Relaxed structures from a DFT study of the gas-phase protolysis MoOCl3 + HN(CH3)2 → MoO(N(CH3)2)Cl2 + HCl

They can include metastable forms and fragments. Learned potentials proposed many of the starting structures.

The reactants' complex (2 C, 3 Cl, 7 H, 1 Mo, 1 N and 1 O atoms, doublet), relaxed in ωB97X-D3(BJ):
15
pbc="F F F"
Mo 1.334 -1.188 0.204
Cl 1.38 -0.577 2.439
Cl 2.166 -3.25 0.747
Cl -0.186 -2.171 -1.225
O 2.53 -0.442 -0.625
C -1.446 0.226 0.683
H -1.941 -0.475 0
H -1.351 -0.235 1.675
H -2.042 1.148 0.763
N -0.096 0.532 0.157
H 0.345 1.164 0.822
C -0.162 1.198 -1.162
H -0.809 2.088 -1.111
H -0.569 0.49 -1.895
H 0.849 1.491 -1.473
